DFT results

formula & system & method & remark & result \\
\hline
Pca2_1 HfO$_2$ (110) slab in vacuum (8 cation layers) & polar axis c, with 3 H2O taken up on each face per 36 Å² cell & r2SCAN+rVV10 & not checked against measurements & bulk-normalized polar displacement at the slab center (component along the bulk polarization) 96 %; magnitude of the lateral cation–anion polar displacement at the film's mid-thickness 0.276 Å; magnitude of the out-of-plane cation–anion polar displacement at the film center 0.000 Å \\
a free-standing (110) film of 8 cation layers cut from polar orthorhombic (Pca21) Hf0.5Zr0.5O2 & polar axis c, Hf and Zr in alternate planes, with 3 × (O replaced by 2 F) on each face per 37 Å² cell & r2SCAN+rVV10 & not checked against measurements; it may have no barrier to the lower form; only metastable & bulk-normalized polar displacement at the slab center (component along the bulk polarization) 88 %; magnitude of the lateral cation–anion polar displacement at the film's mid-thickness 0.255 Å; magnitude of the out-of-plane cation–anion polar displacement at the film center 0.000 Å \\
Pca2_1 ZrO$_2$ (011) slab in vacuum (8 cation layers) & polar axis c, with 1 × (3 O replaced by 2 N) on each face per 38 Å² cell & r2SCAN+rVV10 & not checked against measurements; it may have no barrier to the lower form; only metastable & bulk-normalized polar displacement at the slab center (component along the bulk polarization) 44 %; magnitude of the lateral cation–anion polar displacement at the film's mid-thickness 0.126 Å; mid-slab polar offset of cations from anions in the direction of the positive surface 0.061 Å \\
isolated ZnO(11$\bar{2}$0) slab of 10 cation planes built from the P6_3mc wurtzite phase & with 1 × (O added as a peroxide) on each face per 29 Å² cell & r2SCAN+rVV10 & not checked against measurements & bulk-normalized polar displacement at the slab center (component along the bulk polarization) 100 %; magnitude of the lateral cation–anion polar displacement at the film's mid-thickness 0.624 Å; magnitude of the out-of-plane cation–anion polar displacement at the film center 0.000 Å \\
isolated GaN(0001) slab of 2 cation planes built from the P6_3mc wurtzite phase & 2×2 cell, with 3 × (OH⁻ added on the positive face and H⁺ added on the negative face) per 35 Å² cell & r2SCAN+rVV10 & not checked against measurements & bulk-normalized polar displacement at the slab center (component along the bulk polarization) 100 %; magnitude of the lateral cation–anion polar displacement at the film's mid-thickness 0.008 Å; mid-slab polar offset of cations from anions in the direction of the positive surface 0.637 Å \\
isolated AlN(10$\bar{1}$0) slab of 6 cation planes built from the P6_3mc wurtzite phase & 2×1 cell, with 2 HF taken up on each face per 31 Å² cell & r2SCAN+rVV10 & not checked against measurements & bulk-normalized polar displacement at the slab center (component along the bulk polarization) 100 %; magnitude of the lateral cation–anion polar displacement at the film's mid-thickness 0.588 Å; magnitude of the out-of-plane cation–anion polar displacement at the film center 0.000 Å \\